Computed values

Compound	System	Theory	Remark	Result
amorphous In-Zn-O with In:Zn = 1:1	O atom (bonded to 3 In and 1 Zn; 3.57 Å from the defect) at interstitial H (charge +1; as a hydroxyl; nearest metals Zn at 2.5 Å, Zn at 2.5 Å, In at 2.7 Å, In at 3.0 Å and In at 3.0 Å)	LAK on r2SCAN geometries	such values missed their lab check; a learned potential made the glass	oxygen-17 quadrupolar coupling C_Q 2.74 MHz
reaction Co(iPr-amd)2(g) + 9/5 SiH(CH3)3(g) → Co(s) + 9/5 Si(CH3)3(N(C(CH3)(NCH(CH3)2))(CH(CH3)2))(g) + 2/5 HCN(g) + 6/5 CH4(g)	iPr-amd: N,N'-diisopropylacetamidinate	rev-vdW-DF2	this method missed its lab check, putting depositions too far uphill	ΔE_elec of reaction -2.14 eV; free energy change of the reaction at 200 °C, 1 bar of each gas -2.40 eV; free energy change of the reaction at 300 °C, 1 bar of each gas -2.47 eV; free energy change of the reaction at 400 °C, 1 bar of each gas -2.54 eV
a Ge dangling bond (backed by two Si and one Ge) near the interface of SiO2 on relaxed Si0.5Ge0.5(001)	1.4 Å into the Si0.5Ge0.5 from interface 1, total charge 0, reaction: Ge• + HF → Ge-F + H	HISS + transition-state theory with a kT/h prefactor	one path at one site in one model; the released atom ends up bonded, not free; not checked against measurements	log10 of the forward rate constant (s⁻¹) from the ZPE-corrected barrier at 125 °C -9.8; log10 of the forward rate constant (s⁻¹) from the ZPE-corrected barrier at 400 °C -0.3; log10(k_rev/s⁻¹) with zero-point energy correction at 125 °C -3.0; log10(k_rev/s⁻¹) with zero-point energy correction at 400 °C 3.8
the gas-phase dissociative electron attachment e⁻ + ScCl2(OSiMe3) → ScCl2 + OSiMe3⁻	-	r2SCAN-D4//ωB97X-D3(BJ)	not checked against measurements	thermochemical threshold at 0 K 2.98 eV